According to DFT (r2SCAN), CdSi(BO3)2 (space group R-3) has a formation energy from the elements of -2.4 eV atom⁻¹.

At the DFT (r2SCAN) level, hexagonal KNa3S4 (space group P-6m2, no. 187) shows a formation energy from the elements of -1.0 eV atom⁻¹.

According to DFT (r2SCAN), trigonal SrGaSnH (space group P3m1, no. 156) has a formation energy from the elements of -0.6 eV atom⁻¹.

According to DFT (r2SCAN), orthorhombic Li5TiN3 (space group Imm2, no. 44) has a formation energy from the elements of -1.0 eV atom⁻¹.

According to hybrid DFT (HSE06), orthorhombic Li2Zn3O4 (space group Pmm2, no. 25) has a formation energy from the elements of -1.6 eV atom⁻¹.

According to r2SCAN+rVV10, Na2TeO3 (space group Cc) has a formation energy from the elements of -1.6 eV atom⁻¹. When Na2TeO3 (P21/c) is measured, the formation enthalpy is -1003 kJ/mol, or -1.733 eV/atom.

At the r2SCAN+rVV10 level, orthorhombic HgTl3Bi (space group Cmmm, no. 65) shows a formation energy from the elements of 0.0 eV atom⁻¹.

At the DFT (r2SCAN) level, monoclinic Li2ZnAl2O5 (space group P21, no. 4) shows a formation energy from the elements of -2.7 eV atom⁻¹.

At the DFT (r2SCAN) level, ZnBr2 (space group I-42d) shows a formation energy from the elements of -1.0 eV atom⁻¹. Experiment gives ZnBr2 (I41/acd) a formation enthalpy of -77 kcal/mol, or -1.11 eV/atom (298 K).

According to rev-vdW-DF2, trigonal Th2SiI2 (space group P-3m1, no. 164) has a formation energy from the elements of -1.0 eV atom⁻¹.

According to DFT-PBEsol, cubic URu3C (space group Pm-3m, no. 221) has a formation energy from the elements of -0.1 eV atom⁻¹.

According to hybrid DFT (HSE06), rhombohedral Ge4Te3S (space group R3m, no. 160) has a formation energy from the elements of -0.1 eV atom⁻¹.

According to DFT (r2SCAN), hexagonal Li4IrPt3 (space group P-6m2, no. 187) has a formation energy from the elements of -0.5 eV atom⁻¹.

At the r2SCAN+rVV10 level, rhombohedral GaAlBiSb (space group R3m, no. 160) shows a formation energy from the elements of -0.1 eV atom⁻¹.

At the vdW-DF3-opt2 level, PClO3 (space group P21) shows a formation energy from the elements of -1.4 eV atom⁻¹.

At the DFT (r2SCAN) level, trigonal K2Sr2Pt (space group P-3m1, no. 164) shows a formation energy from the elements of -0.4 eV atom⁻¹.

At the DFT (r2SCAN) level, ScMnB4 (space group Cmmm) shows a formation energy from the elements of -0.7 eV atom⁻¹.

According to DFT (r2SCAN), tetragonal LiTaH4 (space group I41/amd, no. 141) has a formation energy from the elements of -0.3 eV atom⁻¹.

At the DFT (r2SCAN) level, Ge2ICl3 (space group Cm) shows a formation energy from the elements of -0.7 eV atom⁻¹.

At the DFT (r2SCAN) level, YPaH6 (space group Pm-3) shows a formation energy from the elements of -0.5 eV atom⁻¹.

According to DFT-PBEsol, monoclinic K3Ni2P2 (space group C2/m, no. 12) has a formation energy from the elements of -0.4 eV atom⁻¹.

According to DFT (r2SCAN), LiRu2Rh2 (space group R-3m) has a formation energy from the elements of 0.0 eV atom⁻¹.

According to HSE06+D3, rhombohedral CaLu2Se4 (space group R-3m, no. 166) has a formation energy from the elements of -2.1 eV atom⁻¹.

At the DFT (r2SCAN) level, tetragonal LaBi2O4I (space group P4/mmm, no. 123) shows a formation energy from the elements of -2.1 eV atom⁻¹.